With r2SCAN+rVV10, we obtain for an individual Ge atom on an uncovered MgO(100) substrate a minimum adatom–O distance in the ground-state adsorption geometry of 2.00 Å, a height above the topmost atom of the clean surface at the most stable adsorption site of 2.08 Å, a Bader charge in the ground-state adsorption site of -0.15 e and a magnitude of the adatom's Hirshfeld magnetic moment (spin only) at the lowest-energy site of 1.38 Bohr magnetons.